Calculated properties

[r²SCAN] alpha-NiS (space group P63/mmc), (11-20) surface, 5.1 Å film: work function φ = 5.24 eV
[HSE06@PBE] InAl2P3 (space group Imm2), (100) surface, 4.0 Å film: ionization potential = 6.33 eV
[SCAN] NiAs-type CrTe (space group No. 194): electronic DOS in a window of about ±0.4 eV centered on the Fermi energy = 0.372 states/eV per atom, spin polarization ratio near the Fermi energy = 96.62 %, maximum local spin moment = 3.980 μ_B; vs experimental value: ordered moment 2.45 μB (NiAs type, for Cr)
[PBE] LaIrNiAs2 (space group Cmme), Cu substituting for Ni, 1 in 6: electronic DOS in a window of about ±0.4 eV centered on the Fermi energy = 0.495 states/eV per atom